First-principles data

Compound & Symmetry & Theory & Remark & Result & observed \\
\hline
Nb6Mn6Ge3SiBAs & P3, #143 & r2SCAN & - & largest atomic moment 3.07 μB; magnetisation 0.00 T; size of the spin polarisation at Fermi level 0.00 %; lead of parallel spins over the best other order -57 meV per magnetic atom & - \\
SrY2NiO5 & P2_12_12_1, #19 & r2SCAN+U & - & largest atomic moment 1.61 μB; magnetisation 0.00 T; lead of parallel spins over the best other order -3 meV per magnetic atom & - \\
GeNbO4 & R-3m, #166 & r2SCAN & the magnetic order is undecided & largest atomic moment 0.36 μB; magnetisation 0.00 T; size of the spin polarisation at Fermi level 0.00 %; lead of parallel spins over the best other order -3 meV per magnetic atom & - \\
NiSc3O6 & P-3m1, #164 & r2SCAN+U & the magnetic order is undecided & largest atomic moment 1.44 μB; magnetisation 0.10 T; size of the spin polarisation at Fermi level 100 %; lead of parallel spins over the best other order 0.0 meV per magnetic atom & - \\
FeRhAl2 & P4/mmm, #123 & PBEsol & - & largest atomic moment 0.41 μB; magnetisation 0.09 T; size of the spin polarisation at Fermi level 62 %; lead of parallel spins over the best other order 5 meV per magnetic atom & - \\
LaMnFeCrN4 & P1, #1 & r2SCAN & - & largest atomic moment 3.33 μB; magnetisation 0.01 T; size of the spin polarisation at Fermi level 12 % & - \\
B8 MnO & - & r2SCAN+U & - & largest atomic moment 4.23 μB; magnetisation 0.00 T; lead of parallel spins over the best other order -129.5 meV per magnetic atom & MnO (Fm-3m): ordered moment = 4.79 μB (for Mn) \\
BiFeO3 & R-3, #148 & HSE06 & - & largest atomic moment 3.69 μB; magnetisation 0.00 T; lead of parallel spins over the best other order -309 meV per magnetic atom & BiFeO3 (R3c): ordered moment = 3.75 μB (for Fe), saturation magnetisation = 0.01488 T (film, 298 K, weak ferromagnetism, maximum field 2387 kA/m) \\
Cu4CoSc2AlF24 & P2/m & r2SCAN+U & the magnetic order is undecided & largest atomic moment 3.14 μB; magnetisation 0.09 T; lead of parallel spins over the best other order -58.4 meV per magnetic atom & - \\
Fe6Sn2C & P-3m1, #164 & r2SCAN & - & largest atomic moment 2.46 μB; magnetisation 0.00 T; size of the spin polarisation at Fermi level 0.00 %; lead of parallel spins over the best other order -10.9 meV per magnetic atom & - \\
MnInO2(BO3) & P4bm, #100 & r2SCAN+U & the magnetic order is undecided & largest atomic moment 2.45 μB; magnetisation 0.38 T; size of the spin polarisation at Fermi level 100 %; lead of parallel spins over the best other order 2 meV per magnetic atom & - \\
CsRbRuO4 & Pnma, #62 & r2SCAN & the magnetic order is undecided & largest atomic moment 0.80 μB; magnetisation 0.16 T; lead of parallel spins over the best other order -3.3 meV per magnetic atom & - \\
BiNi2AlO6 & P-3c1, #165 & r2SCAN+U+rVV10 & - & largest atomic moment 1.68 μB; magnetisation 0.00 T; lead of parallel spins over the best other order -4 meV per magnetic atom & - \\
YNiNbO5 & P-1 & r2SCAN+U & the magnetic order is undecided & largest atomic moment 1.67 μB; magnetisation 0.12 T; lead of parallel spins over the best other order -28 meV per magnetic atom & - \\
CuPt3CrS5 & C2/m & r2SCAN+rVV10 & - & largest atomic moment 2.79 μB; magnetisation 0.00 T; lead of parallel spins over the best other order -2 meV per magnetic atom & - \\
TaWO5 & C2/c & r2SCAN+U & - & largest atomic moment 0.41 μB; magnetisation 0.00 T; lead of parallel spins over the best other order -6 meV per magnetic atom & - \\
Cu2CrO5 & C2/c, #15 & HSE06 & - & largest atomic moment 0.73 μB; magnetisation 0.00 T; lead of parallel spins over the best other order -18 meV per magnetic atom & - \\
CoIr2S5 & C2/m & r2SCAN+rVV10 & - & largest atomic moment 1.48 μB; magnetisation 0.00 T; size of the spin polarisation at Fermi level 0.00 %; lead of parallel spins over the best other order -97 meV per magnetic atom & - \\
WMo2N6 & Pm, #6 & r2SCAN & - & largest atomic moment 0.82 μB; magnetisation 0.00 T; size of the spin polarisation at Fermi level 0.00 %; lead of parallel spins over the best other order -55 meV per magnetic atom & - \\
NiMnTi2N4 & Pc & r2SCAN & - & largest atomic moment 3.87 μB; magnetisation 0.00 T; lead of parallel spins over the best other order -86.5 meV per magnetic atom & - \\
Sr3Ca5Mn8O24 & Pmc2_1, #26 & r2SCAN & - & largest atomic moment 2.41 μB; magnetisation 0.00 T; lead of parallel spins over the best other order -60 meV per magnetic atom & - \\
NaNi3O6 & Cm, #8 & r2SCAN+U+rVV10 & the magnetic order is undecided & largest atomic moment 0.91 μB; magnetisation 0.10 T; lead of parallel spins over the best other order 0.0 meV per magnetic atom & - \\
Mn3Ru & Immm, #71 & r2SCAN & - & largest atomic moment 3.62 μB; magnetisation 0.00 T; size of the spin polarisation at Fermi level 0.00 %; lead of parallel spins over the best other order -361 meV per magnetic atom & - \\
Ir2MoO7 & P2_1, #4 & r2SCAN+rVV10 & the magnetic order is undecided & largest atomic moment 0.13 μB; magnetisation 0.01 T; size of the spin polarisation at Fermi level 5 %; lead of parallel spins over the best other order 2 meV per magnetic atom & - \\